Simulation summary

Crystal	System	Method	Remark	Hf 4f7/2 core-level binding energy (CLBE, from the surface's pre-adsorption vacuum level, aligned to one measured peak) [eV]
non-crystalline HfO$_{2}$ carrying 6.7 OH per nm² of surface	Hf atom (in C4H13HfN2O; bonded to 2 N and O, and to 2 O of the surface) of the adsorbed product of the step O-Hf(NMe2)3* + H2O → O-Hf(NMe2)2(OH)* + HNMe2 (earlier: Hf(NMe2)4 binds at O-H and loses NMe2 as HNMe2), adsorbed at an areal density of 0.84/nm²	r2SCAN ΔSCF on r2SCAN+rVV10 geometries	its lab check passed, but had no case like this; one small patch, and a learned potential made the glass; its calibration, in a metal, may not carry over; the product may have lower forms; less sure for a transition metal in a compound	20.30